{"compound": "Ir (iridium)", "space_group": "Fm-3m, no. 225", "system": "unsupported 2.22-nm-thick nanosheet with (111) faces, made, 10 atomic layers", "method": "RPBE on rescaled r2SCAN geometries", "remark": "this method missed its lab check on elements' work functions", "work function [eV]": 5.35}
{"compound": "SiCl2I(a) → SiClI(a) + Cl(a) on the Si-terminated (112) face of the tetragonal polymorph of MoSi2", "method": "optB88-vdW//rev-vdW-DF2", "remark": "the same calculation in rev-vdW-DF2 missed its lab check; the saddle has no imaginary mode on a rigid slab", "activation barrier from the adsorbed reactant [eV]": 0.24}
{"compound": "a-Al2O3 with a surface OH coverage of 7.2 per nm²", "system": "reaction [C5H7O2]* + Hf(NMe2)4 → NMe2* + [C5H7O2]Hf(NMe2)3* (Hf(NMe2)4 = tetrakis(dimethylamido)hafnium) at a full inhibitor layer of acetylacetone (enol) (bound by Hacac + OH* → C5H7O2* + H2O; 3.6 per nm²), less one molecule per cell,, 1.11 nm² cell, gas at 10 Pa", "method": "transition-state theory on optB88-vdW//r2SCAN+rVV10", "remark": "not checked against measurements; an unconfirmed saddle; one patch of a glass that a learned potential made; the slab has a lower form; with estimated vibrations", "log10 of the rate constant of the reaction from the adsorbed state in s⁻¹ (250 °C)": -16.0}
{"compound": "non-crystalline In–Ga–Zn oxide with [In]:[Ga]:[Zn] = 5:1:3", "system": "In atom (bonded to 6 O; 3.95 Å from the defect) at an O vacancy holding one H (charge -1; as H on metal; the missing O was bonded to 2 In, 1 Ga and 1 Zn; nearest metals In at 1.8 Å, In at 1.9 Å, In at 2.7 Å, In at 3.3 Å and Ga at 3.6 Å)", "method": "HSE06 on r2SCAN geometries", "remark": "such values missed their lab check, which had only other elements; a learned potential made the glass; it may ionize in a larger cell; metals trap two of the electrons, and in HSE06 such forms are almost never as stable as charge +1", "quadrupole coupling C_Q of ¹¹⁵In [MHz]": -243}
{"compound": "reaction Ru(EtCp)(dmpd)* → Ru(CH3C(CH)CHC(CH2)CH3)(EtCp)* + H* on Ru(0001) precovered with 0.6 (EtCp) per nm²", "system": "1.59 nm² cell, dmpd: 2,4-dimethylpentadienyl", "method": "rev-vdW-DF2", "remark": "this method missed its lab check on clean surfaces' barriers", "activation barrier from the adsorbed reactant [eV]": 0.38, "energy of the transition state less that on the clean surface, both relative to the gas [eV]": 0.23}
{"compound": "Ge-Si bond oxidation in an aqueous medium with HO2⁻ as the oxidant (SiGe represented by a Ge(GeH3)(SiH3)(OH)-SiH3 cluster)", "system": "3 further explicit waters, etchant at 1 mol/L, multistep oxidation", "method": "r2SCAN-D4/SMD//B3LYP-D4", "remark": "this method missed its lab check", "Gibbs energy of the reactant complex relative to the separated reactants (25 °C) [kJ/mol]": 1.4, "Gibbs energy of the first transition state relative to the separated reactants (Si-O forms, 25 °C) [kJ/mol]": 20.5, "Gibbs energy of the first intermediate relative to the separated reactants (with the bond whole, 25 °C) [kJ/mol]": 2.0, "Gibbs energy of the second transition state relative to the separated reactants (Ge-Si breaks, 25 °C) [kJ/mol]": 20.1, "Gibbs energy of the second intermediate relative to the separated reactants (with the bond broken and nothing in its place, 25 °C) [kJ/mol]": -6.0, "Gibbs energy of the third transition state relative to the separated reactants (Ge-O forms and O-O breaks, 25 °C) [kJ/mol]": 11.9}
{"compound": "(2×1)-reconstructed Si0.5Ge0.5(100) surface with every dimer atom capped by a single Cl", "system": "one impact of a neutral 25 eV Ar atom, incident along the normal, on a line that passes 1.58 Å from Cl 1.9 Å above the top and 1.82 Å from Si 2.5 Å below the top, slab at 0 K, depths below the host's highest atom, negative above it", "method": "r2SCAN molecular dynamics", "remark": "the total energy wasn't well conserved; one trajectory, not a mean", "kinetic energy of the projectile (at 33.3 fs) [eV]": 14.24, "kinetic energy of the projectile (at 41.2 fs) [eV]": 13.77, "kinetic energy of the projectile (at 85.5 fs) [eV]": 4.78, "kinetic energy of the projectile (at 190.2 fs) [eV]": 3.39, "kinetic energy of the projectile (at 271.2 fs) [eV]": 3.11, "kinetic energy of the projectile (at 352.2 fs) [eV]": 3.45}
{"compound": "AlN(0001) with 75% of the surface Al atoms terminated by NH2 and 25% by NH3, after replacement of 3.0 NH2/nm² with Br", "system": "reaction NH2(surface) + HBr(g) → Br(surface) + NH3(g), 1.00 nm² cell", "method": "HSE06//r2SCAN+rVV10", "remark": "not checked against measurements; a rebuilt layer, which a real surface needn't reach; the polar slab has an unscreened field", "mean reaction energy (from zero up to this coverage) [eV]": -0.94, "mean reaction energy (from 1.0 per nm² up to this coverage) [eV]": -0.96}
{"compound": "second transition state in the aqueous cleavage of the Si-Cl bond of SiCl3-Cl by water", "system": "3 further explicit waters, in pure water, associative path; at this point: H transfer", "method": "B3LYP-D4/C-PCM", "Si-Cl distance (bond to the leaving group) [Å]": 2.122, "magnitude of the imaginary frequency [cm-1]": 531}
{"compound": "overlayer of I atoms on the mixed Si/Ti termination of C54-type TiSi2(131) (axes chosen so that a < b < c)", "system": "1.11 nm² cell", "method": "harmonic free energies on rev-vdW-DF2", "remark": "not checked against measurements; rough, and ignores reactions", "equilibrium coverage (200 °C, under 10 Pa of I2) [per nm²]": 5.4, "equilibrium coverage (300 °C, under 10 Pa of I2) [per nm²]": 5.4, "equilibrium coverage (400 °C, under 10 Pa of I2) [per nm²]": 5.4}
{"compound": "wurtzite ZnO", "space_group": "P63mc", "system": "Pt on Zn's site, charge +1, spin 1/2, about Cs symmetry, nucleus: Zn with 4 O at 1.95 to 2.03 Å, 3.07 Å from the atom with the most spin", "method": "HSE06 hybrid DFT", "remark": "rough, as it's sensitive to the k-mesh; the isotropic part lacks core polarization", "principal ⁶⁷Zn hyperfine value (smallest in size) [MHz]": -4.87, "principal ⁶⁷Zn hyperfine value (middle in size) [MHz]": -5.20, "principal ⁶⁷Zn hyperfine value (largest in size) [MHz]": -5.51}
{"compound": "a regular Hf-O bond near the interface of amorphous HfO2 on amorphous In2O3", "system": "2.0 Å into the amorphous HfO2 from interface 1, total charge 0, reaction: Hf-O + H2 → Hf-H + H-O", "method": "r2SCAN + transition-state theory with a kT/h prefactor", "remark": "one path at one site in one model; an end point may not be fully relaxed; the path dips below its end; the products have a lower arrangement; not checked against measurements", "log10 of the zero-point-corrected reverse rate per second (at 125 °C)": 8.5, "log10 of the zero-point-corrected reverse rate per second (at 400 °C)": 10.5}
{"compound": "single Ru adatom on the Cu(100) surface whose outermost layer is one-quarter Mg", "method": "transition-state theory on PBEsol with r2SCAN+rVV10's prefactor", "remark": "not checked against measurements; the adatom is metastable, as it's lower once it enters or rearranges the surface; the added element's arrangement is assumed; the prefactor is assumed, and may be tenfold off; only a scale, as the barrier is under 3 kT", "rate per path of exchange with a surface atom (250 °C) [s⁻¹]": 4.1e+11, "rate per path of exchange with a surface atom (400 °C) [s⁻¹]": 7e+11}
{"compound": "the reaction CH3OH* + Br* → CH3O* + HBr* on Mo(110) precovered with 5.3 Br per nm²", "system": "1.12 nm² cell", "method": "rev-vdW-DF2", "O-H distance in the transition state (breaking bond) [Å]": 2.24, "H-Br distance in the transition state (forming bond) [Å]": 1.46, "magnitude of the transition state's imaginary frequency (rigid slab) [cm-1]": 246, "net Bader charge on the adsorbate in the transition state [e]": -0.60, "zero-point correction to the forward barrier [eV]": -0.14}
{"compound": "low-density a-InGaZnO4 (ρ = 4.75 g/cm³)", "system": "In atom (bonded to 5 O and 1 H; to 5 O without the defect; 2.21 Å from the defect) at interstitial H (charge -1; as H on metal; nearest metals Ga at 1.6 Å, In at 2.2 Å, Zn at 3.5 Å, Zn at 3.8 Å and In at 4.0 Å)", "method": "r2SCAN meta-GGA", "remark": "not checked against measurements; a learned potential made the glass; usually not the lowest form at this charge; without the cell's charged background, about 0.2 eV higher per unit of positive charge; with the core hole its sign may differ", "initial-state In 1s binding-energy shift (relative to its element's mean in the defect-free film) [eV]": -0.53, "initial-state In 1s binding-energy shift (relative to the same atom without the defect) [eV]": -0.26}
{"compound": "polar orthorhombic ZrO2 (space group Pca2_1) with 6.25% of the cations replaced by Sc and 6.25% by Ta", "system": "stress-free, one quasi-random Zr28Sc2Ta2O64 cell", "method": "r2SCAN+rVV10", "mean static permittivity (at fixed strain)": 25.2, "static permittivity along the long axis a (at fixed strain)": 21.6, "static permittivity along b (at fixed strain)": 27.1, "static permittivity along the polar axis c (at fixed strain)": 26.8}
{"compound": "amorphous In-Ga oxide (In:Ga = 2:1)", "system": "Ga atom (neighbours O at 1.84, 1.88 and 1.89 Å; nearest metal Ga at 3.13 Å; 1.81 Å from the defect) with the most spin in its sphere at an O vacancy (charge +1; the missing O was bonded to 2 In and 2 Ga; nearest metals Ga at 1.8 Å, In at 2.5 Å, Ga at 2.6 Å, In at 2.8 Å and Ga at 3.4 Å)", "method": "LAK on r2SCAN geometries", "remark": "not checked against measurements; a learned potential made the glass; it may ionize in a larger cell; the isotropic part lacks core polarization; this form is never the stable one in HSE06", "isotropic ⁶⁹Ga hyperfine coupling [MHz]": 2661, "principal ⁶⁹Ga hyperfine value (smallest in size) [MHz]": 2587, "principal ⁶⁹Ga hyperfine value (middle in size) [MHz]": 2588, "principal ⁶⁹Ga hyperfine value (largest in size) [MHz]": 2809}
{"compound": "MoP (molybdenum phosphide)", "space_group": "P-6m2, no. 187", "system": "unsupported 1.11-nm-thick nanosheet with (0001) faces, made, 7 atomic layers, both faces Mo-terminated, with 5.5 N atoms/nm² adsorbed in an ordered layer on the top face", "method": "r2SCAN meta-GGA", "remark": "this method missed its lab check on elements' work functions", "work function (mean of the top and bottom faces) [eV]": 4.48}
{"compound": "two-atom system of uncharged Zn and Ta in free space", "system": "lowest electronic state found, the interaction energy over the bare nuclei's repulsion", "method": "scalar-relativistic r2SCAN", "remark": "not checked against measurements; lacks spin-orbit coupling, which matters here", "screening function (1.6 Å apart)": 0.000577, "screening function (1.8 Å apart)": 0.000272, "screening function (2 Å apart)": 0.000106, "screening function (2.2 Å apart)": 1.2e-05, "screening function (2.4 Å apart)": -3.29e-05, "screening function (2.6 Å apart)": -4.79e-05}
{"compound": "ZrN (zirconium nitride)", "space_group": "Fm-3m, no. 225", "system": "Sn at an interstitial site", "method": "PBEsol on r2SCAN geometries", "remark": "not checked against measurements; it pushes an atom of N off its site", "solution energy (against bulk Sn) [eV]": 12.31}
{"compound": "beta-gallium(III) oxide", "system": "oxygen divacancy, on the O site with 3 Ga neighbours at a mean 1.91 Å and the O site with 3 Ga neighbours at a mean 1.87 Å, net spin 1 μB at charge +3 and 0 μB at charge +2, in a metastable form at charge +3", "method": "HSE06 hybrid DFT", "remark": "one charge is never the lowest (negative U); the pair isn't bound at some charges; such energies were too low in their lab check", "vertical emission energy if radiative (electron capture at charge +3) [eV]": 1.84}
{"compound": "the gas-phase dissociative ionization e⁻ + WHF4 → WHF3 + F⁺ + 2 e⁻", "method": "PBE0-D3(BJ)//ωB97X-D3(BJ)", "remark": "not checked against measurements", "thermochemical threshold energy at 0 K [eV]": 22.25}
{"compound": "Cu atom dissolved interstitially in amorphous Zn2SiO4", "system": "mean over cells' lowest sites", "method": "DD-PBE0 on r2SCAN geometries", "remark": "not checked against measurements; a learned potential made the glass", "transition level above valence band (+2/+1) [eV]": 3.09}
{"compound": "amorphous SiO2 with 4.1 OH per nm²", "system": "inhibitor layer of benzoic acid (bound by PhCOOH + OH* → C7H5O2* + H2O), 1.45 nm² cell", "method": "ωB97M-V//r2SCAN+rVV10", "remark": "r2SCAN+rVV10 missed its lab check on layers' densities and losses; one patch of a glass that a learned potential made; the slab has a lower form", "saturation coverage (until sites run out or further molecules gain over 0.7 eV less than the first) [molecules per nm²]": 3.4}
{"compound": "gaseous GaCl3(AsH3)⁻", "system": "doublet, in loosely held pieces, anion of: (arsine)trichlorogallium", "method": "ωB97X-D3(BJ)", "shortest Ga-Cl distance [Å]": 2.253, "Ga-As distance [Å]": 4.359}
{"compound": "intermetallic Li2RhAl", "space_group": "F-43m, no. 216", "system": "r2SCAN structure", "method": "GGA-PBEsol", "product ρλ of resistivity and mean free path (constant mean free path) [×10⁻¹⁶ Ω m²]": 9.59}
{"compound": "zinc-blende indium phosphide", "system": "C on the In site, charge +1", "method": "r2SCAN meta-GGA", "displacement of C from the lattice site [Å]": 0.00}
{"compound": "amorphous Si2N2O with 1.7 NH2, 3.4 OH and 3.4 NH per nm²", "system": "reaction O-H* + Si2H6 → O-SiH3* + SiH4, 1.18 nm² cell, gas at 10 Pa", "method": "transition-state theory on r2SCAN+rVV10", "remark": "this method missed its lab check on sticking probabilities; its edge-sharing tetrahedra may be unusually reactive; one patch of a glass that a learned potential made; the slab has a lower form; with estimated vibrations", "log10 of the net rate per site in s⁻¹, ignoring competing reactions (150 °C)": -14.2, "log10 of the net rate per site in s⁻¹, ignoring competing reactions (250 °C)": -11.5, "log10 of the net rate per site in s⁻¹, ignoring competing reactions (350 °C)": -9.6, "log10 of the net rate per site in s⁻¹, ignoring competing reactions (450 °C)": -8.2}
{"compound": "monoclinic hafnia", "space_group": "P21/c, no. 14", "system": "B at an interstitial site, net spin 1 μB at charge +2 and 0 μB at charge +1, in a metastable form at charge +1", "method": "DD-r2SCAN", "remark": "one charge is never the lowest (negative U)", "mass-weighted displacement ΔQ between the charge states (+2/+1) [amu^½ Å]": 3.20, "largest displacement of an atom between the charge states (+2/+1) [Å]": 0.20}
{"compound": "solid CH3NOSi (SMILES O=C=N[SiH3])", "system": "molecular crystal, space group Pnma, 4 formula units per primitive cell", "method": "rev-vdW-DF2", "remark": "this method missed its lab check on differences between like compounds; this functional's sublimation energies depend on the pseudopotentials", "static sublimation energy (no vibrations) [kJ/mol]": 47.5, "sublimation enthalpy at 298 K [kJ/mol]": 41.5, "energy to separate the crystal into unrelaxed molecules [kJ/mol]": 49.2, "energy change of a free molecule on relaxing from its shape in the crystal [kJ/mol]": -1.6}
{"compound": "gaseous (tert-butylimido)tris(ethylmethylamido)tantalum (Ta(NtBu)(NEtMe)3)", "system": "N atom (bonded to C and Ta), isolated molecule", "method": "RPBE ΔSCF on r2SCAN+rVV10 geometries", "remark": "its lab check passed, but lacked some of these elements", "core-level N 1s binding energy (from the vacuum level, calibrated to one measured line) [eV]": 401.47, "core-level N 1s binding-energy shift (relative to N bonded to 3 H in gaseous NH3) [eV]": -4.05}
{"compound": "*Ta(CH3)3Cl2 + *AlH2 → *Ta(CH3)3Cl + *AlH2Cl on Al-terminated Al3Ta(110)", "method": "RPBE//rev-vdW-DF2", "remark": "this method puts whole depositions too far uphill; an adsorbed state has a lower form, perhaps behind a barrier", "reaction energy (each species adsorbed separately) [eV]": -1.60}